With GGA-PBEsol, we obtain for SrCaMnSeO6 (space group I-4) (remark: not the ground state; doubtful: the cell and its end members may not have kept one structure) an energy of mixing from Sr2MnSeO6 and Ca2MnSeO6 in the I4/m structure of 5.252 meV/atom.